DFT results

## ordered Ge₀.₇₅Si₀.₂₅ (P4̄m2, no. 115)
HSE06@PBE results
calculated VBM–CBM gap: 0.86 eV